Sr2Rh3Si [R-3m] | r2SCAN | average volume per atom: 18 Å^3/atom
Y2FeNiSi4 [Amm2] | r2SCAN | total magnetic moment per atom: 0.0 μB/atom